DFT-PBEsol run on Zr3SiO8 (Pmmm, orthorhombic) finished: reciprocal of the direction-averaged inverse hole effective mass = 1.071 m0